{"compound": "amorphous InZnO_x (In/Zn = 1/5)", "system": "Zn atom (bonded to 4 O; 3.96 Å from the defect) at an O vacancy (charge 0; the missing O was bonded to 4 Zn; nearest metals Zn at 1.7 Å, Zn at 1.7 Å, Zn at 1.8 Å, Zn at 2.4 Å and Zn at 3.2 Å)", "method": "HSE06 on r²SCAN geometries", "remark": "such values missed their lab check; a learned potential made the glass", "electric quadrupole interaction constant C_Q(⁶⁷Zn) [MHz]": 12.2}
{"compound": "amorphous GaZnO_x (Ga/Zn = 1/5)", "system": "Zn atom (bonded to 4 O; 3.97 Å from the defect) at an O vacancy holding one H (charge -1; as H on metal; the missing O was bonded to 2 Ga and 1 Zn; nearest metals Ga at 1.4 Å, Ga at 1.6 Å, Zn at 1.7 Å, Zn at 3.2 Å and Zn at 3.3 Å)", "method": "HSE06 on r²SCAN geometries", "remark": "such values missed their lab check; a learned potential made the glass; it may ionize in a larger cell; metals trap two of the electrons, and in HSE06 such forms are almost never as stable as charge +1", "electric quadrupole interaction constant C_Q(⁶⁷Zn) [MHz]": 20.6}
{"compound": "amorphous GaZnO_x (Ga/Zn = 1/2)", "system": "Zn atom (bonded to 5 O at 1.94 to 2.19 Å), defect-free, melt-quenched sample 3", "method": "r²SCAN with semicore states", "remark": "such values missed their lab check; a learned potential made the glass", "electric quadrupole interaction constant C_Q(⁶⁷Zn) [MHz]": 26.2}
{"compound": "amorphous In-Zn oxide (In:Zn = 1:3)", "system": "Zn atom (bonded to 4 O at 1.92 to 2.04 Å) (the higher in coupling of 2 such), defect-free, quenched sample 7", "method": "r²SCAN with semicore states", "remark": "such values missed their lab check; a learned potential made the glass", "electric quadrupole interaction constant C_Q(⁶⁷Zn) [MHz]": -19.7}
{"compound": "amorphous indium gallium zinc oxide with an atomic ratio of In:Ga:Zn = 2:1:3", "system": "Zn atom (bonded to 4 O; 3.34 Å from the defect) at interstitial H (charge -1; as H on metal; nearest metals Zn at 1.7 Å, In at 1.8 Å, Zn at 2.7 Å, Zn at 2.8 Å and Zn at 3.0 Å)", "method": "r2SCAN", "remark": "such values missed their lab check; a learned potential made the glass; usually not the lowest form at this charge; includes a lasting rearrangement of the glass", "electric quadrupole interaction constant C_Q(⁶⁷Zn) [MHz]": -19.1, "quadrupolar asymmetry parameter ηQ": 0.47}
{"compound": "amorphous InZnO_x (In/Zn = 1/2)", "system": "Zn atom (bonded to 4 O; 2.36 Å from the defect) at interstitial H (charge -1; as H on metal; nearest metals Zn at 1.6 Å, In at 2.2 Å, Zn at 2.4 Å, Zn at 3.1 Å and In at 3.3 Å)", "method": "LAK on r²SCAN geometries", "remark": "such values missed their lab check; a learned potential made the glass; usually not the lowest form at this charge", "electric quadrupole interaction constant C_Q(⁶⁷Zn) [MHz]": 18.6}
{"compound": "amorphous Ga-Zn oxide (Ga:Zn = 1:1)", "system": "Zn atom (bonded to 3 O; to 4 O without the defect; 2.22 Å from the defect) at an O vacancy holding one H (charge +1; as H on metal; the missing O was bonded to 1 Ga and 2 Zn; nearest metals Ga at 1.7 Å, Zn at 2.0 Å, Zn at 2.2 Å, Zn at 2.9 Å and Zn at 3.8 Å)", "method": "r2SCAN", "remark": "such values missed their lab check; a learned potential made the glass", "electric quadrupole interaction constant C_Q(⁶⁷Zn) [MHz]": 46.3, "quadrupolar asymmetry parameter ηQ": 0.63}
{"compound": "underdense amorphous InGaZnO₄ of density 4.75 g/cm³", "system": "Zn atom (neighbours O at 1.93, 1.96, 2.08 and 2.14 Å; nearest metal In at 3.08 Å; 1.91 Å from the defect) at an O vacancy (charge +2; the missing O was bonded to 1 In, 1 Ga and 2 Zn; nearest metals Zn at 1.9 Å, Ga at 2.2 Å, In at 2.6 Å, Zn at 2.7 Å and Zn at 3.0 Å)", "method": "HSE06 on r²SCAN geometries", "remark": "such values missed their lab check; a learned potential made the glass; includes a lasting rearrangement of the glass", "electric quadrupole interaction constant C_Q(⁶⁷Zn) [MHz]": -26.7, "quadrupolar asymmetry parameter ηQ": 0.39}
{"compound": "amorphous InZnO_x (In/Zn = 1/1)", "system": "Zn atom (neighbours O at 1.91, 1.95 and 1.99 Å; H at 1.64 Å; nearest metal Zn at 2.62 Å; 1.64 Å from the defect) at interstitial H (charge -1; as H on metal; nearest metals Zn at 1.6 Å, Zn at 1.7 Å, In at 3.3 Å, Zn at 3.5 Å and In at 3.6 Å)", "method": "HSE06 on r²SCAN geometries", "remark": "such values missed their lab check; a learned potential made the glass; usually not the lowest form at this charge", "electric quadrupole interaction constant C_Q(⁶⁷Zn) [MHz]": 13.8, "quadrupolar asymmetry parameter ηQ": 0.63}
{"compound": "amorphous In-Ga-Zn oxide (In:Ga:Zn = 1:4:1)", "system": "Zn atom (bonded to 4 O; 3.68 Å from the defect) at interstitial H (charge +1; as a hydroxyl; nearest metals Ga at 2.4 Å, Ga at 2.4 Å, Zn at 2.4 Å, Ga at 2.8 Å and Zn at 3.1 Å)", "method": "r2SCAN", "remark": "such values missed their lab check; a learned potential made the glass", "electric quadrupole interaction constant C_Q(⁶⁷Zn) [MHz]": 28.3, "quadrupolar asymmetry parameter ηQ": 0.48}
{"compound": "amorphous indium gallium zinc oxide with an atomic ratio of In:Ga:Zn = 1:1:2", "system": "Zn atom (bonded to 4 O; 3.16 Å from the defect) at an O vacancy holding one H (charge +1; as H on metal; the missing O was bonded to 1 Ga and 3 Zn; nearest metals Zn at 1.8 Å, Zn at 1.8 Å, Zn at 2.2 Å, Ga at 2.7 Å and Zn at 3.3 Å)", "method": "r2SCAN", "remark": "such values missed their lab check; a learned potential made the glass", "electric quadrupole interaction constant C_Q(⁶⁷Zn) [MHz]": 21.3, "quadrupolar asymmetry parameter ηQ": 0.57}
{"compound": "amorphous In-Ga-Zn oxide (In:Ga:Zn = 1:3:6)", "system": "Zn atom (bonded to 4 O; 3.86 Å from the defect) at an O vacancy holding one H (charge -1; as H on metal; the missing O was bonded to 2 Ga and 2 Zn; nearest metals Zn at 1.8 Å, Zn at 2.2 Å, Ga at 2.7 Å, Ga at 3.1 Å and Ga at 3.4 Å)", "method": "HSE06 on r²SCAN geometries", "remark": "such values missed their lab check; a learned potential made the glass; it may ionize in a larger cell; metals trap two of the electrons, and in HSE06 such forms are almost never as stable as charge +1", "electric quadrupole interaction constant C_Q(⁶⁷Zn) [MHz]": -28.4}